Computed values

Crystal, Case, Method, Remark, ΔE_ads (negative means binding) [eV]
α-cristobalite SiO2(101) (4.9 single silanols per nm²) with adsorbed VOCl3, 0.61 intact molecules per nm², HSE06-D3//r2SCAN+rVV10, the same calculation in r2SCAN+rVV10 missed its lab check, -0.56
"MeOH adsorbed on Si(100)-(2×1), with one NH2 and one H on each dimer, and every NH2 on the same side of the row", 0.85 intact molecules per nm², r2SCAN+rVV10, not checked against measurements, -0.60
"MoO2Cl2/m-HfO2(-111) adsorption system, fluorinated surface with 18.3 fluorine atoms/nm²", 0.76 intact molecules per nm², rev-vdW-DF2//r2SCAN+rVV10, "not checked against measurements; the surface is metastable, as it has a lower form; a bond of the surface opens", -0.80
hexafluoroacetylacetone (enol) adsorbed on amorphous Al2O3 with 7.2 OH per nm², 0.90 intact molecules per nm², ωB97M-V//r2SCAN+rVV10, "not checked against measurements; one small patch, and a learned potential made the glass; the surface is metastable, as it has a lower form", -1.29